MgY$_{2}$Se$_{3}$(001) slab [I4/mmm, tetragonal], 8.6 Å thick film / r²SCAN+SOC (remark: doubtful: it includes the strain energy of another functional's geometry) / surface formation energy 0.9 J m⁻²
Li$_{2}$MgIn(110) slab [Fm$\bar{3}$m, cubic], 9.4 Å thick film / r²SCAN+SOC (remark: doubtful: it includes the strain energy of another functional's geometry) / surface formation energy 0.7 J m⁻²
monoclinic sodium nickel oxide(100) slab, 5.0 Å thick film / LDA (remark: doubtful: it includes the strain energy of another functional's geometry) / surface formation energy 1.1 J m⁻²
Pt$_{8}$Pd(110) slab [I4/mmm, tetragonal], 17.6 Å thick film / HSE06 (remark: doubtful: it includes the strain energy of another functional's geometry) / surface formation energy 2.0 J m⁻²